{"compound": "amorphous Si₀.₄₅H₀.₂₈N₀.₂₇ (1.981 g/cc)", "method": "r²SCAN+rVV10", "remark": "a learned potential made the glass; this method failed its lab check; its conductivities tend to be low", "Allen-Feldman thermal conductivity at 300 K [W/(m K)]": 0.579, "thermal diffusivity at 300 K [mm²/s]": 0.351}
{"compound": "amorphous In₀.₈Zr₀.₁₂Hf₀.₀₈O₁.₆", "method": "r²SCAN+rVV10", "remark": "a learned potential made the glass; this method failed its lab check; its conductivities tend to be low", "Allen-Feldman thermal conductivity at 300 K [W/(m K)]": 0.836, "thermal diffusivity at 300 K [mm²/s]": 0.336}